Calculated properties

crystal  symmetry  case  functional  remark  result
AlSb  F-43m  γ-line for a rigid shift of 1/2[1-10] on the (111) plane, shuffle plane, 3% compression along the slip-plane normal, work done against that constant stress included  LDA on r2SCAN geometries  not checked against measurements  unstable stacking energy, atoms relaxed only perpendicular to the fault plane 822 mJ/m²
BN  F-43m  γ-line for a rigid shift of 1/2[1-10] on the (111) plane, shuffle-type slip, interplanar direction extended by 3%, energy counted with the work against the fixed normal stress  HSE06 on r2SCAN geometries  not checked against measurements; the crystal is soft or unstable, so it depends on the cell's height  unstable stacking fault energy γ_usf with in-plane relaxation also allowed 6479 mJ/m²
ZnS  F-43m  γ-line for a rigid shift of 1/6[11-2] on the (111) plane, glide set, 2% biaxial compressive strain in the slip plane  LDA on r2SCAN geometries  not checked against measurements  unstable stacking energy, atoms relaxed only perpendicular to the fault plane 955 mJ/m²; generalized stacking fault energy (GSFE) at the end of the slip path, relaxed only normal to the fault plane 7.7 mJ/m²
GeO2  P42/mnm  glide by [100] on the (001) slip plane, cut between adjacent atomic planes with a spacing of 1.44 Å  LDA on r2SCAN geometries  not checked against measurements  unstable stacking energy, atoms relaxed only perpendicular to the fault plane 5519 mJ/m²